Calculated properties

According to r2SCAN, Ni2PtZn5 (space group I4/mmm) has a bulk modulus of 156 GPa.

At the r2SCAN level, CaZnSi (space group P63/mmc) (no spin) shows a bulk modulus of 60 GPa.

At the r2SCAN level, ordered Cs0.5Li1.5S (space group C2/m) shows a bulk modulus of 25 GPa.

At the r2SCAN level, Lu2AsH3 (space group P-3m1) shows a bulk modulus of 96 GPa.